Computed values

| compound | space group | case | method | remark | magnetization M [μB/atom] |
|---|---|---|---|---|---|
| HfMnAu4 | C2/m | +1.5% shear strain between [010] and [100] | r²SCAN+rVV10 | - | 0.73 |
| Sr₂FeTaO₆ | Fm3̄m | - | LAK | not the ground state | 0.50 |
| cesium hexafluoroosmate(V) | R3̄m | on the lattice of FrOsF6 | HSE06 hybrid DFT | - | 0.38 |
| CaFeOS | P2₁ | +2.4% biaxial strain in the (100) plane | PBEsol+U | - | 0.00 |